Computed values

SiO2/4H-SiC (polar faces), Si atom (bonded to 4 C at 1.78 to 1.93 Å; 2.3 Å from the defect's centre; 4.4 Å into the 4H-SiC from the interface at the Si face (0001) of 4H-SiC) at a Si vacancy (charge -2; 5.8 Å into the 4H-SiC from the interface at the Si face (0001) of 4H-SiC) in a stack by HSE (remark: one small model of the interface) => intrinsic-atomic-orbital (IAO) charge of Si (ground state) 1.16 e